Simulation summary

formula	space group	system	method	result
Zr6CoAs2	P-62m	compare: mixture	DFT (PBEsol)	GGA-PBEsol atomic volume 18.74 Å³/atom; formation energy calculated with the PBEsol functional -0.795 eV atom⁻¹
Zr3GeN	Cmcm	compare: mixture	DFT (PBEsol)	GGA-PBEsol atomic volume 16.46 Å³/atom; formation energy calculated with the PBEsol functional -1.306 eV atom⁻¹
YNiSi	Pnma	compare: structure	DFT (PBEsol)	GGA-PBEsol atomic volume 16.51 Å³/atom; formation energy calculated with the PBEsol functional -0.877 eV atom⁻¹
Hf5NiSn3	P63/mcm	compare: mixture	DFT (PBEsol)	GGA-PBEsol atomic volume 19.83 Å³/atom; formation energy calculated with the PBEsol functional -0.478 eV atom⁻¹
cobalt digermanide (CoGe2)	Cmce	compare: mixture	DFT (PBEsol)	GGA-PBEsol atomic volume 14.01 Å³/atom; formation energy calculated with the PBEsol functional -0.236 eV atom⁻¹
Ra2Mg16Ga	R3m	compare: mixture	DFT (PBEsol)	GGA-PBEsol atomic volume 26.08 Å³/atom; formation energy calculated with the PBEsol functional -0.047 eV atom⁻¹
Zr3Cd3O	Fd-3m	compare: mixture	DFT (PBEsol)	GGA-PBEsol atomic volume 17.90 Å³/atom; formation energy calculated with the PBEsol functional -0.881 eV atom⁻¹
Cu4Hg8Ga3RhS16	I-4	compare: elements	DFT (PBEsol)	GGA-PBEsol atomic volume 21.41 Å³/atom; formation energy calculated with the PBEsol functional -0.329 eV atom⁻¹; largest atomic magnetic moment calculated with the PBEsol functional 0.00 μB